formula, symmetry, theory, result
CaCuMg₁₄O₁₆, "Pmmm, no. 47", DFT-HSE06, calculated band gap 3.41 eV
ScNbH₄, "P4/mmm, no. 123", DFT-r2SCAN, plasma frequency ωp 2.74 eV; Fermi-surface rms average of vF 2.83 ×10⁵ m/s; ρλ 22.0 ×10⁻¹⁶ Ω m²; lowest plasma frequency ωp 2.07 eV; highest plasma frequency ωp in any direction 3.03 eV; ρλ product along the best axis 18.8 ×10⁻¹⁶ Ω m²
SrAl₄Se₇, "Pmn2₁, no. 31", DFT-HSE06, calculated band gap 3.52 eV
RbBaInP₂, "C2/m, no. 12", r²SCAN+rVV10, me* 0.24 mₑ
Cs2IrBrCl5, I4mm, r²SCAN+rVV10, mh* (ab plane) 4.2 mₑ; effective mass of holes in the c direction 5.5 mₑ
Cu₂HgGeSe₂S₂, "Fmm2, no. 42", DFT-r2SCAN, "a-axis hole mass mh,a 0.81 mₑ; effective mass of holes in the c direction 0.98 mₑ; hole eff. mass (b direction) 1.1 mₑ"
LaMgAg₄In₂, "R3̄m, no. 166", DFT-r2SCAN, G 22.2 GPa; tensile modulus 60.3 GPa; Poisson's ratio 0.36; ρ_calc 7.89 g/cm^3; bulk modulus −V(∂P/∂V) 68.2 GPa; AU 2.1
Ir₂ZnB, "Cmcm, no. 63", DFT-r2SCAN, Im ε_inter at ħω = 3 eV 13; Im ε_inter at ħω = 5 eV 8.9
BaFeN₂, "Cmce, no. 64", DFT-r2SCAN, "a-axis hole mass mh,a 1.1 mₑ; effective mass of holes in the c direction 6.8 mₑ; hole eff. mass (b direction) 12 mₑ"
NaLiSr₂Br₆, "R3, no. 146", r²SCAN+rVV10, electron occupation of the 4p subshell per bromine atom 5.8; occupied Br 4p band center relative to the valence band maximum -0.97 eV
YAg2IO6, R-3, r²SCAN shifted to the HSE06 gap, "E_onset (direct absorption, α = 1/μm) 3.69 eV; calculated onset–gap separation (E_onset − E_gap) 0.74 eV; E_onset (direct absorption, α = 10/μm) 4.50 eV; direct absorption coefficient at 589 nm 0.00 per μm; theoretical maximum power conversion efficiency of a 0.5 μm thick solar cell from direct absorption 0.6 %"
ScHf₇Zr₂, "Cmmm, no. 65", DFT-r2SCAN, mean atoms-in-molecules (AIM) basin volume for Sc 13.0 Å^3; mean atoms-in-molecules (AIM) basin volume for Hf 24.0 Å^3; mean atoms-in-molecules (AIM) basin volume for Zr 22.1 Å^3